First-principles data

## otherwise clean Si(001)-2×1, reaction AsH2* → AsH* + H* (decomposition of an adsorbed fragment; the group's H moves to a surface Si atom that is bonded to its site, and its As atom bonds to a surface Si atom that is bonded to its site) at neighbouring atoms of two dimers in one row (Si-AsH2 and Si-H), 2.36 nm² cell
transition-state theory on HSE06-D3(BJ)//r2SCAN+rVV10 results
remark: r2SCAN+rVV10 missed its lab check on barriers; a state with two lone dangling bonds may have a lower, spin-polarized form; the reference surface isn't in its lowest form
base-10 logarithm of the barrier-crossing rate constant in s⁻¹ at 400 °C: 8.9
base-10 logarithm of the barrier-crossing rate constant in s⁻¹ at 600 °C: 9.7
base-10 logarithm of the barrier-crossing rate constant in s⁻¹ at 800 °C: 10.2
base-10 logarithm of the barrier-crossing rate constant in s⁻¹ at 1000 °C: 10.5